ωB97M-V//ωB97X-D3(BJ) predicts that the gas-phase dissociative ionization e⁻ + Fe(CO)3(CNMe) → Fe(CO)3 + CNMe⁺ + 2 e⁻ (CNMe: methyl isocyanide) (remark: not checked against measurements; a ground state's spin is unsure) has a thermochemical reaction threshold ΔE(0 K) of 12.96 eV. r2SCAN-D4//ωB97X-D3(BJ) gives dissociative electron ionisation of an isolated VOBr molecule giving neutral VBr, O⁺ and 2 outgoing electrons (remark: not checked against measurements) a thermochemical reaction threshold ΔE(0 K) of 20.15 eV. r2SCAN-D4//ωB97X-D3(BJ) gives the formation of the MoClBr2⁺/Br⁻ ion pair in electron collisions with free MoClBr3 molecules (remark: not checked against measurements) a thermochemical reaction threshold ΔE(0 K) of 8.32 eV. CCSD(T)//ωB97X-D3(BJ) predicts that the gas-phase dissociative electron attachment e⁻ + TiCl(OMe)2 → Ti(OMe)2 + Cl⁻ (remark: not checked against measurements) has a thermochemical reaction threshold ΔE(0 K) of 1.48 eV.